compound & system & functional & remark & shortest Br-Ru bond length between adsorbate and surface [Å] \\
\hline
HBr on O-precovered Ru(0001) (quarter monolayer, hcp hollows, 2×2 periodicity) & intact molecule, surface coverage 0.99 nm^-2 & RPBE & at best metastable, as a reacted form is lower in r2SCAN+rVV10 & 2.79 \\